{"compound": "amorphous oxide with a metal composition of In:Ga:Zn = 4:2:3", "system": "Zn atom (bonded to 3 O; to 4 O without the defect; 2.62 Å from the defect) at an O vacancy (charge 0; the missing O was bonded to 2 In and 2 Zn; nearest metals In at 1.7 Å, In at 2.2 Å, Zn at 2.2 Å, Zn at 2.6 Å and In at 3.4 Å)", "method": "LAK on r2SCAN geometries", "remark": "such values missed their lab check; a learned potential made the glass", "⁶⁷Zn quadrupole coupling constant (C_Q) [MHz]": 55.7}
{"compound": "C2/m β-Ga2O3 with 2.5% Ce substitution on the Ga sublattice (9.5×10²⁰ dopants/cm³)", "system": "periodic array of neutral dopants, site beside 6 O, at the undoped r2SCAN lattice, no spin-orbit coupling", "method": "LAK on r2SCAN geometries", "remark": "not checked against measurements; dopant states pin the Fermi level, so the carrier count is an estimate", "EF relative to the CB edge [eV]": 0.463}
{"compound": "reaction TiI4* + SiCl3* → TiI3* + SiCl3I* on Si-terminated TiSi(210) (axes b < c < a)", "method": "optB88-vdW//rev-vdW-DF2", "remark": "this method puts whole depositions too far uphill", "reaction energy E_rxn, non-interacting separate adsorbates [eV]": 1.50}
{"compound": "gaseous TeO2", "system": "name: tellurium dioxide", "method": "ωB97M-V//ωB97X-D3(BJ)", "2S+1 (ground state)": 1}
{"compound": "bare Si(111), with adatoms and rest atoms (2×2)", "system": "surface Si atom (bonded to 4 Si; level with the surface's top heavy atom; one of 3 alike)", "method": "r2SCAN on r2SCAN+rVV10 geometries", "remark": "the real surface's full reconstruction is left out", "ground-state Bader charge of Si [e]": 0.11, "q_Bader(Si) with the core hole (hole charge included) [e]": -0.67}
{"compound": "wurtzite CoO(0001) with 5.7 bridging OH per nm² (a model of cobalt's native oxide)", "system": "reaction Ru(tmm)(CO)3 → Ru(tmm)(CO)2* + CO (Ru(tmm)(CO)3 = tricarbonyl(trimethylenemethane)ruthenium) at a full inhibitor layer of acetylacetone (enol) (bound by Hacac + OH* → C5H7O2* + H2O; 2.8 per nm²), 1.40 nm² cell", "method": "rev-vdW-DF2//r2SCAN+rVV10", "remark": "not checked against measurements; a higher saddle may lie on the way; this method nearly closes the oxide's gap", "energy of the transition state with respect to the separated reactants [eV]": 2.25, "activation energy from the adsorbed state [eV]": 2.76, "ETS(inhibited) − ETS(uninhibited), each at its best site [eV]": 1.34}
{"compound": "adlayer of Me-amd on Si-terminated MnP-type RhSi(011) (axes b < a < c)", "system": "1.58 nm² cell, Me-amd: N,N'-dimethylacetamidinate", "method": "optB88-vdW//rev-vdW-DF2", "remark": "not checked against measurements; a forced packing, past saturation", "adlayer formation energy per adsorbate at 5.1 nm⁻², from CH4(g), NH3(g) and H2(g) [eV]": 3.85}
{"compound": "OH⁻ + Cr(OH) fragmentation channel of gas-phase Cr(OH)2⁻", "method": "ωB97M-V//ωB97X-D3(BJ)", "remark": "not checked against measurements", "fragmentation energy at 0 K [eV]": 3.23}
{"compound": "Cr lattice diffusion in face-centred cubic Au", "method": "PBEsol", "remark": "the same calculation in r2SCAN missed its lab check", "migration barrier of the Cr_Au–V_Au complex [eV]": 1.01}
{"compound": "SiFI3(ads) → SiFI2(ads) + I(ads) on Si-terminated tetragonal MoSi2(112)", "method": "harmonic transition-state theory on rev-vdW-DF2", "remark": "this method missed its lab check on barriers; an adsorbate has partly split", "log10(k1/s⁻¹), forward step, T = 200 °C": 11.9, "log10(k1/s⁻¹), forward step, T = 300 °C": 11.9, "log10(k1/s⁻¹), forward step, T = 400 °C": 12.0}
{"compound": "1-dimethylamino-2-propanol adsorbed on bare Cu(111)", "system": "coverage 1.14 per nm², intact", "method": "r2SCAN+rVV10", "adsorbate charge state from Bader charge analysis (net charge, electron gain negative) [e]": 0.03, "adsorption-induced work function change [eV]": -1.05}
{"compound": "the reaction CH3C(O)2CHC(CH3)O* + O* → CH3C(O)2CHC(CH2)O* + OH* on Mo(111)", "method": "rev-vdW-DF2", "remark": "not checked against measurements", "reaction energy E_rxn, non-interacting separate adsorbates [eV]": 0.27}